Simulation summary

Task: estimate the r²SCAN result for an In atom (neighbours O at 2.13, 2.14, 2.21, 2.23 and 2.30 Å; nearest metal Zn at 2.90 Å; 2.03 Å from the defect) with the most spin in its sphere at an O vacancy (charge +1; the missing O was bonded to 2 In, 1 Ga and 1 Zn; nearest metals Zn at 1.8 Å, In at 2.0 Å, Ga at 2.1 Å, In at 3.1 Å and Ga at 3.6 Å) in amorphous InGaZnO4 (cooled at 3 K/ps) (remark: not checked against measurements; a learned potential made the glass; it may ionize in a larger cell; this method's Ga and In couplings were 30 to 70% too small in two measured radicals; the isotropic part lacks core polarization; this form is never the stable one in HSE06).
Answer: isotropic ¹¹⁵In HFCC 2408 MHz, weakest principal hyperfine coupling to the indium-115 nucleus 2335 MHz, principal value of A(¹¹⁵In) with the second-largest magnitude 2338 MHz and largest-magnitude principal value of the ¹¹⁵In hyperfine tensor 2551 MHz